Simulation summary

Formula; Symmetry; Method; Result; expt.
Y3CuZn; No. 63; r²SCAN; "average Bader volume per Y atom 21.0 Å3; average Bader volume per Cu atom 27.5 Å3; average Bader volume per Zn atom 28.8 Å3"; -
orthorhombic perovskite CaHfO3; -; r2SCAN shifted to the HSE06 gap; "index of refraction for a-polarized light (589 nm) 1.99; refractive index nb at 589 nm 1.98; real part of the refractive index for E ∥ c at 589 nm 1.99"; -
panichiite ((NH4)2SnCl6); -; r2SCAN+rVV10; "bandgap pressure coefficient αP -58.2 meV/GPa; theoretical band-gap deformation potential dE_g/d ln V 1.28 eV; theoretical V(∂Eg^dir/∂V) 1.28 eV; hydrostatic bulk modulus 21.9 GPa"; bulk modulus = 13.6 GPa (single crystal, 292 K, from single-crystal elastic constants)
Rb2Pt(IO3)6; No. 148; r²SCAN; "bandgap pressure coefficient αP 27.6 meV/GPa; theoretical band-gap deformation potential dE_g/d ln V -0.77 eV; theoretical V(∂Eg^dir/∂V) -0.74 eV; hydrostatic bulk modulus 27.9 GPa"; -
KBiVCl6; No. 163; HSE06; "theoretical smallest valence-to-conduction band separation at the same k-point 3.15 eV; theoretical SOC-corrected band gap 2.16 eV"; -
Fe2Pd4Cu3; No. 12; r²SCAN; "Fe 3d projected DOS at the Fermi level (states/eV per Fe atom) 0.73; Pd 4d projected DOS at the Fermi level (states/eV per Pd atom) 0.22; Cu 3d projected DOS at the Fermi level (states/eV per Cu atom) 0.11"; -
ThZn4; No. 139; r²SCAN; "bare Drude plasma energy 5.18 eV; lowest bulk plasmon energy 13.68 eV; plasmonic FOM (−Re ε/Im ε) at 633 nm 0.13; solar absorptance at zero transmittance 38 %; T_lum (film thickness 10 nm) 20 %; hyperbolic bandwidth 0.00 eV"; -
Y5Ir2Zn; No. 140; r²SCAN; "4d orbital population per Y atom (occupied states) 2.1; centroid of the occupied Y 4d PDOS (EF = 0) -2.07 eV; 5d orbital population per Ir atom (occupied states) 8.1; centroid of the occupied Ir 5d PDOS (EF = 0) -2.79 eV; 3d orbital population per Zn atom (occupied states) 9.9; centroid of the occupied Zn 3d PDOS (EF = 0) -7.11 eV"; -
Rb2KIrO6; No. 225; r²SCAN; atomic volume 17.3 A^3/atom; -
Tl2VCl5; No. 123; r2SCAN+U+rVV10 shifted to the HSE06 gap; "ordinary refractive index at 589 nm 2.02; real part of the refractive index for E ∥ c at 589 nm 1.97"; -
CsMg2Zn2P3; No. 47; r2SCAN shifted to the HSE06 gap; "theoretical offset of the absorption onset above the band gap 0.14 eV; photon energy at which the direct absorption coefficient reaches 10 μm⁻¹ 3.08 eV; direct contribution to the absorption coefficient at 589 nm 2.1 per μm; ideal solar conversion efficiency of a 0.5 micron thick PV cell without phonon-assisted absorption 22.2 %"; -
SrMg3GeN4; No. 8; r²SCAN; "mean Bader charge on strontium atoms 1.49 e; mean Bader charge on magnesium atoms 1.68 e; mean Bader charge on germanium atoms 1.88 e; mean Bader charge on nitrogen atoms -2.10 e"; -